Zn3AlAsS3 [Pmn2_1]
functional: DFT-r2SCAN
formation energy from the elements: -0.87 eV/atom

SrLa3Al4O12 [R-3m]
functional: DFT-r2SCAN
formation energy from the elements: -3.43 eV/atom

KScO2 [R-3m]
functional: DFT-r2SCAN
magnetic moment: 0.00 μB per atom

GaHfO3 [P-31m]
functional: DFT-r2SCAN
volumetric mass density: 6.54 g cm⁻³
formation energy ΔE_cp relative to the most competing phases: 147 meV per atom
cohesive energy (E_coh): 6.39 eV/atom

K15BaO(CN2)7(OH) [Cm]
functional: DFT-HSE06
calculated band gap E_g: 4.60 eV

NdIr2Si2 [I4/mmm], (001) surface, another cut
functional: DFT-r2SCAN
vacuum work function: 2.55 eV

Ta3Au4 (001) surface [I4/mmm]
functional: DFT-PBEsol
vacuum work function: 4.29 eV

TeSe2 [C2]
functional: G0W0 with spin-orbit coupling
calculated band gap E_g: 1.09 eV

Ti9Ta7N24 (11-20) surface [R-3]
functional: DFT-r2SCAN
specific surface energy: 1.41 J/m^2

Tl4TiO4 [C2]
functional: r2SCAN+rVV10
volumetric mass density: 9.16 g cm⁻³
cohesive energy (E_coh): 4.46 eV/atom

SrMn4S5 [R-3m]
functional: r2SCAN+rVV10
CB to CB+1 separation ΔE at the CBM k-point: 0.56 eV
minimum splitting between the top two valence bands near the VBM: 0.00 eV
effective hole mass m_h* along the direction of smallest mass: 0.54 m_e
hole effective mass in the heaviest direction: 1.50 m_e
magnitude of the exchange splitting of the valence band edge: 0.00 eV
energy separation between the highest and second-highest valence bands at the VBM k-point: 0.00 eV

Al(IO3)3 [P6_3]
functional: DFT-r2SCAN
volumetric mass density: 4.95 g cm⁻³
formation energy ΔE_cp relative to the most competing phases: -49 meV per atom
cohesive energy (E_coh): 3.40 eV/atom

Zr7C3Te6 [P-31m], (0001) surface
functional: RPBE
ΔE_CO* (RPBE): -1.20 eV

CdAl2SiSb4 [I-42m]
functional: r2SCAN+rVV10
calculated band gap E_g: 1.11 eV

Ni4O7 (11-20) surface [P3m1]
functional: DFT-r2SCAN
specific surface energy: 1.48 J/m^2

LaTa3W2MoS12 [P2_1/m], gap: HSE06, wavelength: 343, thickness: 500
functional: HSE06 (with r2SCAN's spin-orbit coupling added)
calculated band gap with SOC: 1.31 eV
calculated direct–fundamental bandgap difference ΔE_g with spin-orbit coupling (SOC): 0.01 eV